Crystal & System & Method & Remark & Initial-state O 1s binding-energy shift (relative to its element's mean in the defect-free film) [eV] & Initial-state O 1s binding-energy shift (relative to the same atom without the defect) [eV] \\
\hline
low-density amorphous InGaZnO$_4$ (5.53 g/cm³) & O atom (bonded to 1 In, 1 Ga and 1 Zn; 3.40 Å from the defect) at interstitial H (charge +1; as a hydroxyl; nearest metals Zn at 2.3 Å, Zn at 2.4 Å, In at 2.5 Å, Ga at 2.7 Å and Ga at 3.4 Å) & r²SCAN & not checked against measurements; a learned potential made the glass; without the cell's charged background, about 0.2 eV higher per unit of positive charge; with the core hole its sign may differ & -0.45 & 0.24 \\